Computed values

HSE06 ΔSCF run on SiO2/4H-SiC(11-20) stack, Si atom (bonded to 3 C at 1.84 to 1.87 Å and 1 O at 1.84 Å; 1.9 Å from the defect's centre; 2.3 Å into the 4H-SiC from the interface) at a C vacancy (charge +2; 2.2 Å into the 4H-SiC from the interface) in a stack (remark: atoms' shifts narrowly missed their lab check; one small model of the interface; atoms move off their sites; the frozen core made Si's shifts 12% too large in test molecules) finished: Si 2p binding energy shift with respect to the same atom without the defect = 1.86 eV